Sc$_3$Zr$_2$In$_3$ (No. 71)
functional: DFT (r2SCAN)
enthalpy of formation: -0.43 eV per atom

FeNF$_2$ (No. 12)
functional: r2SCAN+U+rVV10
elastic stiffness constant C$_{44}$: 29.5 GPa
elastic stiffness constant C$_{55}$: 1.0 GPa
elastic stiffness constant C$_{66}$: 2.8 GPa
elastic stiffness constant C$_{15}$: 0.3 GPa
elastic stiffness constant C$_{25}$: -0.7 GPa
elastic stiffness constant C$_{35}$: -1.7 GPa